DFT results

With HSE06, we obtain for orthorhombic Mg2BiPO6 (space group Cmcm) an E_form of -2.42 eV/atom.
Calculations on tetragonal TiIrO4 (space group I41md) with GGA-PBEsol yield an E_form of -1.93 eV/atom.
With r²SCAN+D3(BJ), we obtain for trigonal SnPt3S8 (space group P-3m1) an E_form of -0.55 eV/atom.
With r²SCAN+D3(BJ), we obtain for orthorhombic Cd7HgO8 (space group Cmmm) an E_form of -1.16 eV/atom.
With r²SCAN+D3(BJ)-ATM, we obtain for orthorhombic barium metaniobate (space group Pbam) an E_form of -3.14 eV/atom.
With MACE-MPA-0 (machine-learned potential), we obtain for tetragonal Pt5Au4 (space group I4/mmm) an E_form of 0.06 eV/atom.
Calculations on orthorhombic Ba3Al2Ge2 (space group Immm) with r²SCAN yield an E_form of -0.59 eV/atom.
Calculations on monoclinic H2V2O5 (space group C2/m) with MS0 (remark: doubtful: it includes the strain energy of another functional's geometry) yield an E_form of -2.07 eV/atom.
With MACE-MPA-0 (machine-learned potential), we obtain for rhombohedral RuCo2PtAl4 (space group R-3m) an E_form of -0.71 eV/atom.
Calculations on monoclinic Na2AgBi3ZrS8 (space group C2/m) with GGA-PBEsol yield an E_form of -0.79 eV/atom.
Calculations on ScTi3 (space group Pmmn) with GGA-PBEsol yield an E_form of 0.05 eV/atom.
With r²SCAN+rVV10, we obtain for monoclinic TiMoSe4 (space group C2/m) an E_form of -0.89 eV/atom.
With r²SCAN, we obtain for tetragonal Mg4CuZn (space group I422) an E_form of -0.09 eV/atom.
With MACE-MPA-0 (machine-learned potential), we obtain for monoclinic In3Ga3PSb5 (space group Cm) an E_form of -0.16 eV/atom.
Calculations on orthorhombic Pu2Pt (space group Pnma) with GGA-PBEsol (remark: doubtful) yield an E_form of -0.65 eV/atom.
With GGA-PBEsol, we obtain for tetragonal CaCoPdGe2 (space group I-4m2) an E_form of -0.58 eV/atom.